First-principles data

Crystal; Symmetry; System; Method; Density of states within about 0.4 eV of the Fermi energy [states/eV per atom]; Near-EF spin polarization [%]; Maximum site-projected spin moment [Bohr magnetons]
trigonal VSn₂PtSe₈; #156; uniaxially strained by +1.6% along [0001], zero transverse strain; rVV10; 0.379; 57.39; 1.523